{"compound": "Hg2SeCl2", "space_group": "I-4m2", "method": "r2SCAN+rVV10", "V/N [Å³/atom]": 28}